Simulation summary

With HSE06 hybrid DFT, we obtain for beta-Y₂NCl₃ an ε_inf of 3.58, a refractive index n of 1.89, a birefringence of 0.129, a reflectivity below the band gap of 0.095 and an electronic contribution to the polarizability of 15.2 Å³ per formula unit.
Calculations on PuOF (P4/nmm) with HSE06 hybrid DFT yield an ε_inf of 3.73, a refractive index n of 1.93, a birefringence of 0.116, a reflectivity below the band gap of 0.101 and an electronic contribution to the polarizability of 5.15 Å³ per formula unit.
With r2SCAN meta-GGA, we obtain for NASICON-type AgSn₂(PO₄)₃ (remark: has imaginary modes) an ε_inf of 2.81, a refractive index n of 1.68, a birefringence of 0.017, a reflectivity below the band gap of 0.064, an electronic contribution to the polarizability of 22.0 Å³ per formula unit and a highest infrared-active longitudinal optical mode frequency of 1261 1/cm.
With HSE06 hybrid DFT, we obtain for the strontium calcium silicide SrCaSi (Pnma) an ε_inf of 11.8, a refractive index n of 3.43, a birefringence of 0.036, a reflectivity below the band gap of 0.301 and an electronic contribution to the polarizability of 17.0 Å³ per formula unit.